DFT results

Within DFT (PBEsol), Sc₂InN₃ (#164) is found to have a lowest optical phonon at the zone centre (negative if imaginary) of 119.5 cm⁻¹, a mean electronic relative permittivity of 9.550, a long-wavelength refractive index (mean over directions) of 3.090 and a birefringence (extraordinary less ordinary index) of -0.064.

LiNbO3-type ZnSnO₃ (#161) was studied in DFT (PBEsol), where its calculated smallest direct gap equals 1.201 eV. When it is measured, the band gap is 3.4 eV.